Formula, Space group, System, Theory, Calculated band gap [eV]
HfZr5C3N3, P3m1, -, HSE03+SOC, 0.00
cesium rubidium palladium telluride Cs3RbPd2Te4, "C2, no. 5", -, rev-vdW-DF2, 0.66
rubidium magnesium silver telluride RbMgAgTe2, "I-4m2, no. 119", on the lattice of CsMgAgTe2, TASK, 3.11
barium lead gallium oxide BaPb3Ga4O10, "P1, no. 1", -, CAM-B3LYP, 6.50
calcium yttrium cobalt germanide CaYCo2Ge2, "P-3m1, no. 164", -, HSE, 0.00
Ti3Pt2Au, P4/mmm, on the lattice of Sc3Pt2Au, GGA-PBEsol, 0.00
magnesium iridium copper germanide Mg4IrCuGe2, "P-6m2, no. 187", -, optB88-vdW, 0.00
chalcopyrite CuBSe2, -, -, HSE, 2.38